HSE06@PBE gives Zn2Mg3O5 (010) [Immm] (6.4 Å thick) an electron affinity of 2.39 eV.
HSE06@PBE predicts that B1 LiF (110) (10.1 Å thick) has an electron affinity of 0.91 eV. In experiments on LiF (Fm-3m), the electron affinity is 1 eV (nanostructure, 15 nm nanocrystalline film on Si(001), not epitaxial, (e).
DFT (LDA) gives a slab cut parallel to the (11-20) plane of RbCsI2 (t_film ≈ 11 Å, surface ∥ parent {110}_cubic, outermost Rb → K) an electron affinity of 2.26 eV.
revPBE+D3(BJ) predicts that a 2D sheet of InBi2SbS2Te4 (remark: doubtful) has an electron affinity of 4.28 eV.
DFT (PBEsol) gives Ga3As2Sb (010) [Imm2] (18.5 Å thick) an electron affinity of 4.08 eV.
rVV10 gives a sheet of GeSb2Te4 [R3m] (1 layer) (remark: doubtful) an electron affinity of 5.04 eV.
PBEsol+D3 gives chalcopyrite InAgS2 (110) [I-42d] (8.2 Å thick) an electron affinity of 4.49 eV.
DFT (PBEsol) predicts that zinc-blende AlN (110) (13.9 Å thick) has an electron affinity of 3.04 eV. In experiments on AlN (P63mc), the electron affinity is 1.9 eV.
SCAN gives a 2D sheet of PtSnZr2S8 [C2/m] (layer count 1) an electron affinity of 5.42 eV.
vdW-DF-cx gives the (001) surface of rutile SnO2 [P42/mnm] (6.4 Å film) an electron affinity of 6.02 eV. Measurements on SnO2 (P42/mnm) find an electron affinity of 4.45 eV.
rVV10 gives a 2D sheet of MoWTe4 [Cm] (2-layer) (remark: doubtful) an electron affinity of 3.98 eV.
RPBE gives a 2D sheet of Ga2SeS (remark: doubtful) an electron affinity of 3.76 eV.
DFT (PBEsol) gives α-AlLiO2 (11-20) (5.6 Å thick) an electron affinity of 2.44 eV.
DFT (PBEsol) predicts that α-LiFeO2-type InLiO2 (001) (7.0 Å thick) has an electron affinity of 4.42 eV.
rSCAN gives the (11-20) surface of RbKCl2 [R-3m] (11.3 Å film) an electron affinity of 1.03 eV.
DFT (r2SCAN) gives the (11-20) surface of wurtzite MgSe [P63mc] (6.3 Å film) an electron affinity of 2.90 eV.
HSE06@PBE gives YLaO3 (11-20) [P3m1] (7.6 Å thick) an electron affinity of 1.07 eV.
DFT (PBEsol) predicts that the (11-20) surface of Zn4SSe3 [R3m] (9.8 Å film) has an electron affinity of 3.82 eV.
PBE+D3 gives a 2D sheet of In6Te2Se3S [Cm] (2-layer) (remark: doubtful) an electron affinity of 4.22 eV.
DFT (r2SCAN) gives Ca3H2I4 (100) [I4/mmm] (13.4 Å thick) an electron affinity of 3.36 eV.
DFT (PBE) gives a 2D sheet of MoWS4 [Cm] (2-layer) (remark: doubtful) an electron affinity of 4.12 eV.
WC gives a sheet of Pb4SSe2Te [Cm] (2 layers) (remark: doubtful) an electron affinity of 3.62 eV.
DFT (LDA) gives bronze-phase TiO2 (001) (12.4 Å thick) an electron affinity of 4.65 eV. When TiO2 (phase not stated) is measured, the electron affinity is 4.1 eV (from conduction band minimum versus vacuum).
DFT (LDA) predicts that Si2GeSn (11-20) [R3m] (H-passivated thin film, t = 6.2 Å) has an electron affinity of 3.42 eV.
DFT (PBE) predicts that PtK2C2 (11-20) [P-3m1] (7.8 Å thick) has an electron affinity of 2.25 eV.
PBE+D3 gives the (001) facet of chlorargyrite (AgCl) (16.9 Å thick) an electron affinity of 4.53 eV. In the lab, AgCl (Fm-3m) shows an electron affinity of 3 eV.
DFT (LDA) predicts that Cd3SeTe2 (010) [Imm2] (20.2 Å thick) has an electron affinity of 4.78 eV.
HSE06@PBE gives the (100) surface of ZnO [P42/mnm] (11.2 Å film) an electron affinity of 4.59 eV. Measurements on ZnO (phase not stated) find an electron affinity of 4.1 eV (from conduction band level).
HSE06@PBE gives Ge2NPO (010) [Cc] (9.3 Å thick) an electron affinity of 4.11 eV.
DFT (r2SCAN) predicts that the (11-20) surface of BaCd2P2 [P-3m1] (4.5 Å film) has an electron affinity of 2.69 eV.
HSE06@PBE predicts that β-Y2Si2O7 (110) [C2/m] (16.3 Å thick) has an electron affinity of 1.74 eV.
rVV10 predicts that a 2D sheet of Sn3HfS8 [P-3m1] (3-layer) has an electron affinity of 6.08 eV.